{"formula": "bare copper(111)", "case": "reaction Ru(tmm)(CO)3 → Ru(tmm)(CO)2* + CO* (Ru(tmm)(CO)3 = tricarbonyl(trimethylenemethane)ruthenium) at a full inhibitor layer of 2,2,6,6-tetramethyl-3,5-heptanedione (enol) (bound by Hthd → C11H19O2* + ½ H2; 1.3 per nm²), 1.48 nm² cell", "xc": "r²SCAN+rVV10", "remark": "the inhibitors move aside, over an unknown barrier", "transition-state Bader charge of the reacting Cu atom [e]": 0.14, "transition-state Bader charge of the reacting Ru atom [e]": 0.61, "transition-state Bader charge of the reacting C atom [e]": 0.76}